Simulation summary

β-trisilicon tetranitride, uniaxial strain ε = +2.4% along [1-100] by DFT-PBEsol → harmonic mean of the directional hole effective masses 1.049 m₀, ΔE vs. the undeformed cell 5.857 meV per atom, longitudinal stress in uniaxial tension (+) or compression (−) 7.690 GPa
Hf2SnSiO8 (Imm2, no. 44) by DFT-PBEsol → harmonic mean of the directional hole effective masses 1.857 m₀